Calculated properties

| compound | case | functional | remark | transition level above valence band of amorphous InGaZn4O7 (+6/+5) [eV] |
|---|---|---|---|---|
| near-interface N_O plus H in an a-Al2O3/a-InGaZn4O7 stack | 2.2 Å into the amorphous InGaZn4O7 from interface 1 | r2SCAN | one site in one model; the glass itself may hold the carrier; the passivant doesn't stay bonded at the defect; includes a wider rearrangement of the stack; an unsure charge correction; its depth differs with its charge; the same calculation in HSE06 missed its lab check | 0.09 |